Simulation summary

[r2SCAN+rVV10] Ba3P (R-3m): plasma frequency for light polarized along b = 0.60 eV, unscreened plasma frequency along c = 0.06 eV, free-carrier plasma frequency along the direction where it is highest = 0.60 eV
[r2SCAN+rVV10] LiHf4S7 (R3m, #160): plasma frequency for light polarized along b = 4.25 eV, unscreened plasma frequency along c = 0.07 eV, free-carrier plasma frequency along the direction where it is highest = 4.25 eV
[DFT-r2SCAN] Sc4Te3I2 (P-3m1): plasma frequency for light polarized along b = 3.90 eV
[r2SCAN+rVV10] SnBi3Sb6 (R3m): plasma frequency for light polarized along b = 3.38 eV, unscreened plasma frequency along c = 2.77 eV, free-carrier plasma frequency along the direction where it is highest = 3.38 eV
[r2SCAN+rVV10] MgTi4S7 (P-3m1, #164): plasma frequency for light polarized along b = 1.95 eV, unscreened plasma frequency along c = 0.01 eV, free-carrier plasma frequency along the direction where it is highest = 1.95 eV